First-principles data

* an O vacancy near the interface of amorphous SiO2 on β-Ga2O3(-201), 2.9 Å into the β-Ga2O3 from interface 1, at a site bonded to 4 Ga: HSE (remark: one site in one model; a metastable level; this method missed its lab check; includes rebonding) vertical level above valence band of β-Ga2O3 (charge +1 to 0) 4.08 eV, ionic relaxation energy in charge state 0 after a vertical transition from charge state +1 1.57 eV, vertical level above valence band of β-Ga2O3 (charge 0 to +1) 0.66 eV, ionic relaxation energy in charge state +1 after a vertical transition from charge state 0 1.86 eV, ΔQ (+1/0) 9.3 amu^½ Å